With MACE-MPA-0 (machine-learned potential), we obtain for TiNb2Sn (P4_2/mmc) a volume of 18.7 Å³/atom.